First-principles data

crystal  symmetry  method  result
Rb3Rh2O6  R-3  r2SCAN meta-GGA  d_NN(Rh–O) 1.98 Å; d_NN(Rb–O) 2.76 Å
KCuScF6  C2  r2SCAN+U  heat of formation -3.2 eV/atom
NaCu2TaS4  Ama2  r2SCAN meta-GGA  copper 3d occupation number per atom 9.7; mean energy of the filled copper 3d states measured from the valence band edge -2.04 eV; tantalum 5d occupation number per atom 3.9; sulfur 3p occupation number per atom 4.7; mean energy of the filled sulfur 3p states measured from the valence band edge -3.15 eV
Sc4Rh2CuGa  R-3m  r2SCAN meta-GGA  electric field gradient V_zz at Rh -0.06 ×10²¹ V/m²; EFG asymmetry parameter η at the Rh site 0.00; electric field gradient V_zz at Cu 0.14 ×10²¹ V/m²; EFG asymmetry parameter η at the Cu site 0.00; magnitude of e²qQ/h at the Cu site 0.768 MHz; highest ν_NQR(Cu) 0.384 MHz